{"formula": "HSO3F", "sg": "P212121", "xc": "r2SCAN+rVV10", "minimum H–O interatomic distance [Å]": 1.01, "minimum S–O interatomic distance [Å]": 1.42, "minimum S–F interatomic distance [Å]": 1.56}
{"formula": "Mn2VTa", "sg": "No. 123", "xc": "r2SCAN", "unscreened plasma energy of the conduction electrons [eV]": 4.18, "minimum unscreened ħω_p over polarizations [eV]": 4.06, "energy of the lowest-lying plasmon [eV]": 11.43, "total solar absorptance of an opaque surface [%]": 39, "daylight transmittance of a 10 nm film [%]": 10, "width of the hyperbolic region [eV]": 0.00}
{"formula": "lithium hexafluoroantimonate", "sg": "No. 148", "xc": "r2SCAN", "number of 5s electrons per antimony atom in filled states": 0.6, "antimony 5s band centre (filled states only, valence band top at zero) [eV]": -6.53, "number of 5p electrons per antimony atom in filled states": 0.8, "antimony 5p band centre (filled states only, valence band top at zero) [eV]": -3.40, "number of 2p electrons per fluorine atom in filled states": 5.6, "fluorine 2p band centre (filled states only, valence band top at zero) [eV]": -1.23}
{"formula": "Ba2UO10P2", "sg": "No. 12", "xc": "r2SCAN", "VB1–VB2 splitting [eV]": 0.07}